Simulation summary

Crystal  Theory  Mo-P bond length in the transition state (breaking bond) [angstrom]  Magnitude of the imaginary frequency at the transition state in the rigid-slab approximation [cm^-1]  net Bader charge of the adsorbate at the transition state [e]  ZPE correction to Ea,fwd [eV]
MoN(PF3)3* dissociation to MoN(PF3)2* + PF3* on β-Mo2N(001) (Mo/N termination)  rev-vdW-DF2  2.80  113  -1.28  -0.04